First-principles data

KAu2P (potassium gold phosphide) (space group I-42d, No. 122), under biaxial strain of -1.5% in the (001) plane by vdW-DF-C09 -> theoretical band gap 0.83 eV
MgAl2O4 (space group R3m) by HSEsol -> theoretical band gap 6.74 eV
ZrMgNa2SeS3 (space group C2/m, No. 12), ordered C2/m structure with 50% unlike-atom pairs by HSE06 -> theoretical band gap 1.90 eV
W3VCrN5 (tungsten vanadium chromium nitride) (space group R3m, No. 160), keeping the Nb3VCrN5 lattice by HSE06 -> theoretical band gap 0.00 eV
La-Hg-Bi compound La3Hg3Bi4 (space group I-43d, No. 220) by EV93 -> theoretical band gap 0.00 eV
Sn4ZnTe5 (tin zinc telluride) (space group I4/mmm, No. 139) by mTASK -> theoretical band gap 0.00 eV
C5H8N4O4 (space group Cc) by DSH -> theoretical band gap 7.47 eV
Zn4SSePo2 (space group I-42m, No. 121) by TM -> theoretical band gap 0.24 eV